Computed values

Within r²SCAN+rVV10, one Ti atom on free-standing pristine monolayer h-BN, at 6% biaxial tension (at the transition state for passing through) is found to have a vertical distance from the sheet midplane of 0.27 Å, a QB(Ti) of 1.51 e, a Ti magnetic moment (Hirshfeld) of 0.80 μ_B, a M_tot of 0.0 μ_B, a minimum Ti–N distance of 1.95 Å and a minimum Ti–B distance of 2.08 Å. Within r²SCAN+rVV10, a single zirconium atom on free-standing graphene with a V2(555-777) defect (at the transition state for crossing the sheet) is found to have a vertical distance from the sheet midplane of 0.46 Å, a QB(Zr) of 1.99 e, a Zr magnetic moment (Hirshfeld) of 0.02 μ_B, a M_tot of 0.0 μ_B, a minimum Zr–C distance of 1.99 Å and an E_def(sheet) of 9.73 eV. Within r²SCAN+rVV10, one Br atom on a free-standing trigonal-prismatic (1H) WSe2 monolayer with one missing Se in each face at the closest possible spacing (translocation transition state) (remark: bonds of the sheet break open; new bonds form within the sheet; an electronic state is unsure) is found to have a distance d from the membrane midplane of 0.01 Å, a Bader effective charge of Br of -0.55 e, a Br magnetic moment integrated in the PAW sphere of 0.01 μ_B, a d_min(guest Br–sheet W) of 2.48 Å, a maximum displacement magnitude u_max among sheet atoms of 1.70 Å and a sheet distortion energy ΔE_dist of 3.92 eV. Within r²SCAN+rVV10, one Sc atom on suspended single-layer 1H-WSe2 with two adjacent Se2 double vacancies, each an empty column (at the transition state for crossing the sheet) is found to have a vertical distance from the sheet midplane of 0.46 Å, a QB(Sc) of 1.42 e, a minimum Sc–W distance of 2.49 Å, a minimum Sc–Se distance of 2.73 Å and an E_def(sheet) of 1.22 eV.